Computed values

amorphous SiO2 with 4.1 OH per nm², reaction O-H* + WCl5 → O-WCl4* + HCl at a full inhibitor layer of (dimethylamino)trimethylsilane (bound by SiMe3(NMe2) + H* → SiC3H9* + C2H7N; 2.8 per nm²), less one molecule per cell,, 1.45 nm² cell
functional: r2SCAN+rVV10
remark: not checked against measurements; from a constrained structure, not a true saddle; one patch of a glass that a learned potential made; the slab has a lower form
ETS relative to the separated reactants: -0.20 eV
Ea from the adsorbed state: 0.67 eV
ΔE‡ shift of the TS level by the inhibitor (inhibited − uninhibited, best site on each): 0.35 eV